| Compound | Case | Functional | Remark | Result |
|---|---|---|---|---|
| O-deficient site (V_O) with added N close to the a-HfO<sub>2</sub>/a-InGa<sub>3</sub>Zn<sub>2</sub>O<sub>8</sub> interface | depth in a-InGa<sub>3</sub>Zn<sub>2</sub>O<sub>8</sub> = 1.4 Å, relative to interface 1 | HISS | one site in one model; the glass itself may hold the carrier; the passivant doesn't stay bonded at the defect; includes a wider rearrangement of the stack; its depth differs with its charge; the same calculation in HSE06 missed its lab check | (+5/+4) charge transition level above the VBM of amorphous InGa<sub>3</sub>Zn<sub>2</sub>O<sub>8</sub> 2.92 eV; (+4/+1) charge transition level above the VBM of amorphous InGa<sub>3</sub>Zn<sub>2</sub>O<sub>8</sub> 3.24 eV |
| C substituting for O, with H added, near the a-Al<sub>2</sub>O<sub>3</sub>/a-InGa<sub>3</sub>Zn<sub>2</sub>O<sub>8</sub> interface | depth in a-InGa<sub>3</sub>Zn<sub>2</sub>O<sub>8</sub> = 1.8 Å, relative to interface 1 | TASK | one site in one model; a metastable level in HSE06; includes a wider rearrangement of the stack; its depth differs with its charge; the same calculation in HSE06 missed its lab check | (+2/+1) charge transition level above the VBM of amorphous InGa<sub>3</sub>Zn<sub>2</sub>O<sub>8</sub> 1.14 eV |